Calculated properties

Compound & Space group & Method & Elastic constant (C44) [GPa] & Elastic constant (C55) [GPa] & Elastic constant (C66) [GPa] \\
\hline
ScPtAg & Cmcm & r2SCAN & 23.3 & 65.4 & 64.2 \\